Calculated properties

CsGeH₃ in R3m, #160 was studied in r²SCAN, where its magnetic moment per atom equals 0.00 μB per atom.